Task: estimate the ωB97X-D3(BJ) result for the product complex of the gas-phase ligand exchange Rh(hfac)(CO)2 + SiH2Cl2 → RhCl(CO)2 + SiH2ClOC(CF3)(CHC(CF3)(O)) (singlet; hfac: hexafluoroacetylacetonate).
Answer: Rh–O distance (bond broken in the reaction) 3.74 Å, MBO(Rh–O) for the bond broken during the reaction 0.00, Si–Cl distance (bond broken in the reaction) 2.66 Å, MBO(Si–Cl) for the bond broken during the reaction 0.36, Rh-Cl internuclear distance for the bond formed in going from reactants to products 2.35 Å and MBO of the Rh–Cl bond that forms in the reaction 0.55

Task: estimate the ωB97X-D3(BJ) result for the gas-phase oxygen transfer Rh(hfac)(CO)2 + N2O → RhO(hfac)(CO)2 + N2 (hfac: hexafluoroacetylacetonate) (remark: a species has a lower, rearranged form).
Answer: interatomic distance R(Rh-O) of the newly created bond in the first product 1.77 Å, MBO(Rh–O) for the new bond in the first product 1.47 and Hirshfeld charge of Rh in the first product 0.41 e

Q: What does ωB97X-D3(BJ) give for the vapor-phase protonolysis MeCpRh(chd) + CH3OH → Rh(CH3O)(chd) + MeCpH (MeCpH: 1-methylcyclopentadiene, chd: 1,3-cyclohexadiene)?
A: The interatomic distance R(Rh-O) of the newly created bond in the first product is 1.89 Å, the MBO(Rh–O) for the new bond in the first product is 0.70, the Hirshfeld charge of Rh in the first product is 0.37 e, the length of the newly formed H–C bond in the second product is 1.11 Å and the Mayer bond order of the new H-C bond in the second product is 0.92.

Q: What does ωB97X-D3(BJ) give for the product complex of the gas-phase protolysis Rh(C2H4)2(acac) + N2H4 → Rh(NH2NH)(C2H4)2 + Hacac (singlet; Hacac: acetylacetone (enol), acac: acetylacetonate)?
A: The Rh–O distance (bond broken in the reaction) is 3.83 Å, the MBO(Rh–O) for the bond broken during the reaction is 0.00, the H–N distance (bond broken in the reaction) is 3.98 Å, the MBO(H–N) for the bond broken during the reaction is 0.00, the Rh-N internuclear distance for the bond formed in going from reactants to products is 2.01 Å and the MBO of the Rh–N bond that forms in the reaction is 1.25.